Simulation summary

Compound, Space group, System, Functional, Remark, E_surf [J/m2]
SrCo2As2, I4/mmm, "(101) surface, 3.7 Å film", PBEsol, -, 1.1
FeB-type hafnium monosilicide, -, "(100) surface, 3.4 Å thick film", PET-MAD-S 1.6 (machine-learned potential), -, 2.6
Cu₂Si₂Th, I4/mmm, "(100) surface, 6.1 Å thick film", r2SCAN+D3(BJ)-ATM, -, 1.9
CoFe, Imma, "(001) surface, 15.9 Å thick film", PET-OMat-S (machine-learned potential), -, 2.3
AlBN₂, P3m1, "(112̄0) surface, 7.1 Å thick film", PET-OMAD-S (machine-learned potential), -, 1.1
Cd₂Te₃Zn, Imm2, "(010) surface, 13.5 Å thick film", PET-OMAD-S (machine-learned potential), -, 0.3
schiavinatoite (BNbO₄), -, "(110) surface, 6.7 Å thick film", PBE, -, 1.2
Fe₂Si (diiron silicide), P3̄m1, "(101̄0) surface, 13.6 Å thick film", PBE, -, 2.1
K₃P (potassium phosphide), P6₃/mmc, "(0001) surface, 19.4 Å thick film", r2SCAN, doubtful: it includes the strain energy of another functional's geometry, 0.2
fluorite-type PtAl2, Fm-3m, "(111) surface, 10.2 Å film", PBE, doubtful: it includes the strain energy of another functional's geometry, 1.2
As₂STe₂, Cm, "(010) surface, 3.9 Å thick film", LDA, doubtful: it includes the strain energy of another functional's geometry, 0.2
beta-manganese monoboride, -, "(001) surface, 8.2 Å thick film", revPBE, doubtful: it includes the strain energy of another functional's geometry, 3.1